We ran rev-vdW-DF2 on the band of the Si-H stretch of SiH bonded to Ge and two Si (one mode per cell) at the reacting site before the step GeH3* → GeH* + H2(g) (at two bonded surface atoms (Ge-GeH3 and Ge-H)) on Si(110) slab with H atoms on the remaining surface sites (1.3 nm² cell) (remark: not checked against measurements) and found that its infrared intensity (per cell, field normal to the surface) is 8.4 km/mol.

When the band of the antisymmetric deformation of CH3 bonded to N (the lower in wavenumber of 2 such; one mode per cell) at the reacting site after the step O-Hf(C5H5)(NMe2)2* → O-HfH(C5H5)(NMe2)* + MeN=CH2 (earlier: HfCp(NMe2)3 binds at O-H and loses NMe2 as HNMe2) on α-cristobalite SiO2(101) with 4.9 single silanols per nm² (1.6 nm² cell) is calculated with r2SCAN+rVV10 (remark: not checked against measurements; the product may have lower forms), the infrared intensity (per cell, field normal to the surface) is 0.3 km/mol.